formula; case; method; remark; result
hydroxylated anatase TiO2(001), with 4.7 terminal OH per nm²; "surface Ti atom (bonded to 6 O; 1.5 Å below the adsorbate-free surface's top heavy atom) beside reacted SiH2I2 (split into H2ISi (on O) and I (on Ti)), coverage 0.78 per nm²"; r²SCAN on r²SCAN+rVV10 geometries; "the real surface's full reconstruction is left out; other products may be lower; less sure, as electrons probably drifted into a level that the hole pulls down"; net Bader charge of the core-ionized titanium atom, core-hole charge included 2.09 e
InSb (F-43m) with Cd on 3.12% of the In sites (4.5×10²⁰ cm⁻³); periodic array of neutral dopants, at the undoped r2SCAN+rVV10 lattice, no spin-orbit coupling; DFT-r2SCAN; not checked against measurements; root-mean-square matrix element for hole scattering by dopants, multiplied by the cell volume, at wavevector transfer 0.48 Å⁻¹ and 0.25 eV from the band edge 50 eV Å³